aluminum in fcc copper at the (111)/(-1-15)[1-10] asymmetric tilt boundary (Σ = 9), segregation site: most open Cu, boundary area per solute atom = 1.00 nm²
functional: r2SCAN meta-GGA
remark: this method missed its lab check
E<sub>seg</sub> vs. substitutional solute in bulk Cu (E<sub>seg</sub> < 0: segregation favored): -0.16 eV

Pd at the coincidence interface of Cu(111) with bcc Ta(110), substituting on the most open Cu site, one solute atom per 0.78 nm², matched at 14:10 surface cells, rotated by 10.2°, Ta strained by 3.1% and -2.7%
functional: r2SCAN meta-GGA
remark: not checked against measurements; an idealized interface, with no sites tried inside the Ta
E<sub>seg</sub> vs. substitutional solute in bulk Cu (E<sub>seg</sub> < 0: segregation favored): -0.42 eV

Cl at the Cu(111)/TiN(111) coincidence interface with Ti-terminated TiN, areal solute density 1/0.66 nm⁻², commensurate 4:3 surface cells, θ = 30°, ε(TiN) = -2.4%, -2.4%
functional: DFT (PBEsol)
remark: not checked against measurements; an idealized interface, with no sites tried inside the TiN
ΔE<sub>seg</sub> for the most stable segregation site, bulk Cu substitutional reference (negative = attractive): -1.09 eV

interfacial Si in the Cu(111)/SiO<sub>2</sub>(0001) coincidence interface (crystalline SiO<sub>2</sub>, α-quartz structure, O-terminated), areal solute density 1/0.66 nm⁻², commensurate 4:1 surface cells, θ = 0°, ε(SiO<sub>2</sub>) = 2.8%, 2.8%
functional: DFT (PBEsol)
remark: not checked against measurements; an idealized interface, with no sites tried inside the SiO2
ΔE<sub>seg</sub> for the most stable segregation site, bulk Cu substitutional reference (negative = attractive): -1.54 eV

Sn at the coincidence interface of Cu(111) with O-terminated α-Al2O3(0001), one solute atom per 0.72 nm², matched at 13:4 surface cells, rotated by 13.9°, Al2O3 strained by -4.2% and -4.2%
functional: RPBE
remark: not checked against measurements; an idealized interface, with no sites tried inside the Al2O3; the host has moments that may be an artifact
ΔE<sub>seg</sub> for the most stable segregation site, bulk Cu substitutional reference (negative = attractive): -1.72 eV

interfacial Si at coincident Cu(111)/Ru(0001), 1 solute per 0.72 nm², 13:12 surface unit cell match, twist angle 16.1°, Ru strain -2.7% and -2.7%
functional: DFT (PBEsol)
remark: not checked against measurements; an idealized interface, with no sites tried inside the Ru
ΔE<sub>seg</sub> for the most stable segregation site, bulk Cu substitutional reference (negative = attractive): -0.50 eV

interfacial Sn in the Cu(111)/TaN(111) coincidence cell (rocksalt TaN terminated by Ta), areal solute density 1/0.72 nm⁻², commensurate 13:9 surface cells, θ = 13.9°, ε(TaN) = -2.3%, -2.3%
functional: RPBE
remark: not checked against measurements; an idealized interface, with no sites tried inside the TaN; the partner has distorted
ΔE<sub>seg</sub> for the most stable segregation site, bulk Cu substitutional reference (negative = attractive): -0.42 eV